Within rev-vdW-DF2, SnSSe over SnSe2 (S, Sn and Se planes from the bottom up) at the AbC AcB/AbC BaC midpoint stacking (anion positions in capital letters, lowest plane first, strained to remove the lattice mismatch) (remark: not checked against measurements; sensitive to the choice of valence shells) is found to have a stacking energy with respect to AbC AcB of 20.50 meV per unit cell and a van der Waals gap (distance between facing atomic planes) of 3.042 Å. Within HSE06-D3(BJ) on r2SCAN+rVV10 geometries, PtSSe over SnS2 (Se, Pt and S planes from the bottom up) at the AbC AcB/AbC BaC midpoint stacking (anion positions in capital letters, lowest plane first, strained to remove the lattice mismatch) (remark: not checked against measurements; sensitive to the layer spacing, which this method didn't relax) is found to have a stacking energy with respect to AbC AcB of 31.61 meV per unit cell. an antiparallel bilayer of CdI2-type CaBr2 in AbC CbA stacking (sites lettered from the bottom, anions in capitals) was studied in rev-vdW-DF2 (remark: not checked against measurements; sensitive to the choice of valence shells), where its stacking energy with respect to AbC AcB equals 60.92 meV per unit cell and its van der Waals gap (distance between facing atomic planes) equals 3.850 Å. a bilayer of ZrSSe (S-Zr-Se from the bottom) on HfSe2 in AbC BaC stacking (sites lettered from the bottom, anions in capitals, strained to a common lattice) was studied in r2SCAN+rVV10 (remark: not checked against measurements), where its stacking energy with respect to AbC AcB equals -2.71 meV per unit cell, its van der Waals gap (distance between facing atomic planes) equals 3.130 Å, its ΔV (top vacuum − bottom vacuum) equals -117.1 mV, its ω_shear (rigid layers) equals 13.3 cm⁻¹, its layer-breathing mode (LBM) frequency for rigid layers equals 30.7 cm⁻¹ and its net electron gain of the top layer from the bottom layer equals 1.43 ×10¹² cm⁻². Within r2SCAN+rVV10, an antiparallel bilayer of CdI2-type PbCl2 with its upper layer shifted 5/12 of the cell's long diagonal from AbC CbA stacking (sites lettered from the bottom, anions in capitals, AbC AcB is at 1/3) (remark: not checked against measurements) is found to have a stacking energy with respect to AbC AcB of 17.38 meV per unit cell, a van der Waals gap (distance between facing atomic planes) of 2.812 Å and a ΔV (top vacuum − bottom vacuum) of -58.6 mV. Within r2SCAN+rVV10, a bilayer of HfSSe (Se-Hf-S from the bottom) on SnS2 with its upper layer shifted 5/6 of the cell's long diagonal from AbC CbA stacking (sites lettered from the bottom, anions in capitals, strained to a common lattice, AbC AcB is at 1/3) (remark: not checked against measurements) is found to have a stacking energy with respect to AbC AcB of 39.20 meV per unit cell, a van der Waals gap (distance between facing atomic planes) of 3.480 Å and a ΔV (top vacuum − bottom vacuum) of -7.0 mV.